Computed values

formula  symmetry  system  theory  remark  result  experiment
Pb3Sn3STe5  Pmmm  +0.75% uniaxial strain along [001]  PET-OMAD-S (machine-learned potential)  -  atomic volume 31.2 Å^3/atom  -
ZrHfO4  I-4m2  -1.5% biaxial strain in the (001) plane  r²SCAN  -  calculated E_gap 4.85 eV  -
BaCaTiO4  I4mm  -  PBE+U  doubtful  me* 0.76 mₑ  -
HfZrSiGeO8  I-4m2  +2.4% biaxial strain in the (001) plane  PBE  -  strain perpendicular to the (001) plane -1.397 %  -
face-centered cubic Pd  -  -  r²SCAN  doubtful  density 11.79 g/cm^3  density = 12.02 g/cm³ (wrought metal)
TaCo2As12  C2/c  -  PBE  -  formation energy per atom -0.17 eV/atom  -
KO  P-62m  -  HSE06@PBE  -  calculated direct band gap 4.233 eV  -
GaAl4Sb5  R3m  -  PBEsol  -  vt (polycrystal) 2.560 km/s; Debye temperature ΘD from the average sound velocity 275.8 K  -
CSi2O6  C2  -  PBEsol  -  density 2.947 g/cm^3; average nearest-neighbor distance 1.484 Å; a-axis length 7.549 Å; cell parameter along the b axis 4.829 Å; c 5.076 Å; lattice parameter β (conventional cell) 91.17 degrees  -
CoIrGe2Si2  R-3m  -  PBEsol  -  density 8.448 g/cm^3; average nearest-neighbor distance 2.358 Å; a-axis length 3.917 Å; c 20.09 Å; average distance from the Ir site to its 8 nearest neighbors 2.524 Å  -
LuTaO4  P-4m2  -  PBE  doubtful  calculated direct band gap 2.792 eV  -
Ti8N5  P-4m2  +1.5% biaxial strain in the (100) plane  r²SCAN  -  atomic volume 11.8 Å^3/atom  -